PBEsol (partly with r2SCAN force constants) + T-matrix and Boltzmann transport run on bixbyite In2O3, F_i, charge state -1, free-carrier scattering neglected (remark: the same calculation in r2SCAN missed its lab check on dopants that give free carriers; the defect's scattering is probably a little low) finished: κL at 300 K with 1 × 10¹⁷ defects/cm³ = 12.8 W/m·K, phonon thermal conductivity at 300 K and a defect density of 1 × 10¹⁸ cm⁻³ = 12.8 W/m·K, phonon contribution to the thermal conductivity at 300 K with 1 × 10¹⁹ defects per cm³ = 12.7 W/m·K, kph (300 K, defect conc. 1e20 cm⁻³) = 12.0 W/m·K, phonon thermal conductivity at 300 K and a defect density of 1 × 10²¹ cm⁻³ = 8.72 W/m·K
PBEsol (partly with r2SCAN force constants) + T-matrix and Boltzmann transport run on zinc-blende SiC, Fe_C, q = 0, Fe displaced into an interstitial–vacancy-like geometry, n_def = 1 × 10²⁰ cm⁻³ (remark: the same calculation in r2SCAN missed its lab check; may not be converged in the phonon mesh; from a small supercell, whose images affect the defect strongly; rough, as a distortion around the defect is nearly unstable) finished: lattice thermal conductivity κL at 300 K for a boundary mean free path of 20 nm = 26.3 W/m·K, lattice thermal conductivity κL at 300 K for a boundary mean free path of 100 nm = 52.2 W/m·K, lattice thermal conductivity κL at 300 K for a boundary mean free path of 1000 nm = 82.6 W/m·K
PBEsol (partly with r2SCAN force constants) + T-matrix and Boltzmann transport run on cubic diamond (C), Mn_i, charge state +1, free-carrier scattering neglected, defect concentration 1 × 10²⁰ cm⁻³ (remark: the same calculation in r2SCAN missed its lab check on dopants that give free carriers; from a small supercell, whose images affect the defect strongly; rough, as a distortion around the defect is nearly unstable) finished: LTC at 300 K with the defect modelled as massless and altering only the interatomic force constants = 398 W/m·K
HSE06 (partly with r2SCAN force constants) + Boltzmann transport (3- and 4-phonon and isotope scattering) run on InN, mean over all directions (remark: only informally compared with measurements) finished: lattice thermal conductivity κL at 300 K for a boundary mean free path of 20 nm = 13.4 W/m·K, lattice thermal conductivity κL at 300 K for a boundary mean free path of 100 nm = 37.7 W/m·K, lattice thermal conductivity κL at 300 K for a boundary mean free path of 1000 nm = 88.3 W/m·K